Simulation summary

Crystal & Symmetry & Case & Theory & Result \\
\hline
La2AgSi2 & C2/m & (010) surface, ending in La2AgSi2 over La2AgSi2 & r2SCAN & outer atoms move out from slab middle (Ag) -0.04 Å \\
Pb3ZrTi2O9 & Pmm2 & (010) surface, ending in half a plane of PbO over TiO2, PbO and ZrO2 & r2SCAN & outer atoms move out from slab middle (Pb) -0.12 Å; outer atoms move out from slab middle (O) -0.16 Å \\
orthorhombic F$_3$IO (0 1 1) surface & No. 19 & top layer F, then F and F & r²SCAN+rVV10 & outer atoms move out from slab middle (F) 0.10 Å \\
cubic Ba$_3$InO (1 1 0) surface & No. 221 & top layer half a plane of Ba, then BaInO & r²SCAN+rVV10 & outer atoms move out from slab middle (Ba) -0.35 Å \\